Computed values

Within HSE06 (relaxed in HSE06), F on O's site in amorphous Ga-Zn oxide (Ga:Zn = 1:2) (remark: a learned potential made the glass; not checked against measurements; a lower hop is often missed; one hop doesn't show how mobile it is; the sites that gave a value needn't be typical) is found to have a spread (standard deviation) across sites of the lowest one-hop diffusion barrier of F, charge +1 of 0.43 eV.

An O atom (in CH3O3S, which has no bond to the surface; bonded to S; accepting an H bond from N; one of 3 alike) of reacted MeSO3H (split into CH3O3S (with no bond to the surface) and H (on N)) on NH-terminated TiN(111) (1 ML of NH on the sites of the next N layer) (adsorbate coverage of 1.08 per nm²) was studied in r2SCAN on r2SCAN+rVV10 geometries (remark: an idealized termination; other products may be lower; the hole is probably overscreened in this small cell), where its final-state Bader charge of O, including the core-hole charge equals -0.77 e and its Bader electron gain ΔN of the adsorbate in response to core ionization (overestimates the transferred charge) equals 0.14.

The reaction WF6 → WF5* + F* (dissociative adsorption) on bare siloxane-terminated α-quartz SiO₂(0001) (simulation cell of area 1.44 nm²) was studied in HSE06-D3(BJ)//r2SCAN+rVV10 with a ωB97M-V cluster correction (remark: not checked against measurements), where its E(pre-reaction complex) − E(surface) − E(gas-phase reactant) equals -0.33 eV.

A C atom (bonded to H, 2 C and Ru; one of 4 alike) of intact adsorbed Ru(EtCp)2 on bare monoclinic-phase HfO₂ (001) substrate (adsorbate coverage of 0.95 per nm²) was studied in r2SCAN ΔSCF on r2SCAN+rVV10 geometries (remark: its lab check passed, but had no case like this; the surface is metastable, as it has a lower form; partly dissociated, with a bond stretched by over 18%; a bond of the surface opens), where its C 1s binding energy (referenced to the vacuum level of the adsorbate-free surface, calibrated to one measured line) equals 290.33 eV.

The reaction SiH2(g) → SiH2* (addition to dangling bonds; one Si atom bonds to the bare site) at a bare Si atom on otherwise H-covered 3C-SiC(001)-2×1 (a neighbouring Si bears H, 1.52 nm² cell) was studied in r2SCAN+rVV10, where its length of the newly formed Si-Si bond in the product equals 2.33 Å.

A Mg atom (in C5H5Mg; bonded to 5 C, and to 2 O of the surface) of the adsorbed product of the step O-H* + MgCp2 → O-Mg(C5H5)* + CpH on Ge(100)-(2×1), with one OH and one H on each dimer, and every OH on the same side of the row (coverage 0.78 per nm²) was studied in HSE06 ΔSCF on r2SCAN+rVV10 geometries (remark: its lab check passed, but had no case like this; its calibration, in a metal, may not carry over; the product may have lower forms), where its Mg 2p3/2 binding energy (referenced to the vacuum level of the adsorbate-free surface, calibrated to one measured line) equals 55.15 eV.

Within HISS, a carbon–titanium defect pair (CSi–TiSi) in β-Si₃N₄ (total magnetization (μB): 0 for q = -2, 1 for q = -3, metastable minimum for q = -3) (remark: the spin is unsure; such values missed their lab check) is found to have a structural relaxation energy of the q = -2 state from the atomic positions of the q = -3 state of 0.77 eV, a Huang–Rhys factor in charge state -2, starting from the geometry of charge state -3 of 12, an energy of the effective phonon mode at charge -2, 1D configuration coordinate for the -2/-3 transition of 53 meV, a structural relaxation energy of the q = -3 state from the atomic positions of the q = -2 state of 0.77 eV, a Huang–Rhys factor in charge state -3, starting from the geometry of charge state -2 of 12 and an energy of the effective phonon mode at charge -3, 1D configuration coordinate for the -2/-3 transition of 52 meV.

Within DLPNO-CCSD(T)/CBS//B3LYP-D4 plus ωB97M-V/SMD solvation, the aqueous cleavage of the Si-H bond of Si(SiH3)2F-H (a cluster model of silicon) by water (helped by NH3) (3 further explicit waters, etchant at 1 mol/L, associative path) (remark: this method missed its lab check) is found to have a Gibbs free energy of the reactant complex relative to the separated reactants at 25 °C of 30.1 kJ mol⁻¹, a G_rel of the Si–O bond-forming, H-transfer transition state TS1 (25 °C, zero at separated reactants) of 40.8 kJ mol⁻¹, a G_rel of the intermediate (adduct, 25 °C, separated reactants as reference) of 31.4 kJ mol⁻¹, a G(TS2) − G(separated reactants) for the Si–H bond-breaking and H-transfer step at 25 °C of 67.7 kJ mol⁻¹ and a relative free energy of the product complex (PC) at 25 °C, with the sum of the isolated reactants set to zero of -59.7 kJ mol⁻¹.

Within r2SCAN+rVV10//rev-vdW-DF2, Cu(P(CH3)3) adsorbed on Al-terminated θ-CuAl2(001) precovered with 10.9 Al per nm² (A = 1.83 nm²) (remark: the same calculation in rev-vdW-DF2 missed its lab check on clean surfaces) is found to have a formation energy referenced to solid Cu and gas-phase CH₄, PH₃ and H₂ of -0.59 eV.

Gold incorporated on the aluminum sublattice (AuAl) in luzonite-type Ga₀.₇₅Al₀.₂₅As (ordered alloy) was studied in r2SCAN with HSE06 band edges, where its lowest stable charge state equals -2 e.

Within PW6B95-D3(BJ)//ωB97X-D3(BJ), the gas-phase oxidative addition Rh(acac) + SiHCl3 → RhH(SiCl3)(acac) (acac: acetylacetonate) (remark: the same calculation in ωB97M-V missed its lab check on transition metals' reaction enthalpies; a ground state's spin is unsure; the bond is only partly broken in the product) is found to have an enthalpy of reaction at 298 K of -207.7 kJ mol⁻¹.

The reaction La* + 3 HCl(g) + pyridine(g) → La vacancy holding 3 H + LaCl3(py)(g) (py = pyridine) at a top La atom (originally bonded to 6 O) on bare hexagonal La2O3(0001) (1.20 nm² cell) was studied in ωB97M-V//r2SCAN+rVV10 (remark: not checked against measurements), where its overall reaction energy per atom removed equals -2.33 eV.

An O atom (bonded to 3 In and 1 Ga; 3.12 Å from the defect) at an O vacancy holding one H (charge +1; as H on metal; the missing O was bonded to 4 In; nearest metals In at 2.0 Å, In at 2.3 Å, In at 2.4 Å, In at 2.5 Å and In at 3.3 Å) in amorphous In-Ga oxide (In:Ga = 2:1) was studied in r2SCAN meta-GGA (remark: such values missed their lab check; a learned potential made the glass; includes a lasting rearrangement of the glass; the sign means little, as η is near 1), where its oxygen-17 quadrupolar coupling C_Q equals -2.20 MHz and its EFG asymmetry parameter η equals 0.94.

Hf on Al's site next to N on O's site in theta-Al2O3 in C2/m (in its lowest form at each charge) was studied in DD-r2SCAN (remark: not checked against measurements), where its ε(0/-) − Ev equals 7.41 eV, its dε(0/-1)/dP, referenced to the VBM equals 8 meV/GPa and its rate of change with pressure of EC − ET for the (0/-1) level equals 37 meV/GPa.

Within HSE06 on r2SCAN geometries, Tl-doped 3C-SiC (F-43m) with 6.25% of the Si sites substituted (3.0×10²¹ cm⁻³) (periodically repeated neutral dopants, lattice constants fixed at the undoped r2SCAN values, no SOC) (remark: not checked against measurements; its carriers are neither clearly free nor bound; the valence band edge is ill-defined) is found to have a calculated in-gap impurity band centroid above the valence band edge of 0.21 eV, a calculated lower edge of the impurity band (IB) in the bandgap relative to EV of -0.04 eV, a calculated in-gap impurity band top (VBM = 0) of 0.43 eV, a filling fraction of the dopant-induced band in the gap of 58 %, a proportion of the impurity-induced gap states residing on thallium of 14 % and a percentage of the dopant-induced band in the gap residing on the atoms next to thallium of 35 %.

an antiparallel bilayer of GaSe-type AlSe on SnS2 midway between AbC AccA and AbC BaaB stacking (anion positions in capital letters, lowest plane first, strained to remove the lattice mismatch) was studied in HSE06-D3(BJ) on r2SCAN+rVV10 geometries (remark: not checked against measurements; sensitive to the layer spacing, which this method didn't relax), where its energy relative to AbC AccA stacking equals 23.41 meV per unit cell.